Calculated properties

Calculations on hexagonal TaLiSeS (space group #186) with r²SCAN yield a formation energy per atom of -1.29 eV atom⁻¹.
With r²SCAN, we obtain for tetragonal InNiPt2 (space group #123) a formation energy per atom of -0.36 eV atom⁻¹.
Calculations on monoclinic SnIn4Co2Hf4 (space group #10) with r²SCAN yield a formation energy per atom of -0.34 eV atom⁻¹.
Calculations on cubic FeNaFr2F6 (space group #225) with r2SCAN+U yield a formation energy per atom of -2.90 eV atom⁻¹.
Calculations on cubic InAu4Sr (space group #216) with r²SCAN yield a formation energy per atom of -0.44 eV atom⁻¹.
Calculations on cubic AlGaIr2 (space group #225) with r²SCAN yield a formation energy per atom of -0.72 eV atom⁻¹.
Calculations on cubic Ga7Mg (space group #225) with r²SCAN yield a formation energy per atom of 0.05 eV atom⁻¹.
With r2SCAN+rVV10, we obtain for hexagonal ZrS2 (space group #186) a formation energy per atom of -1.79 eV atom⁻¹. As measured, ZrS2 (P-3m1) has a formation enthalpy of -135.3 kcal/mol (298 K).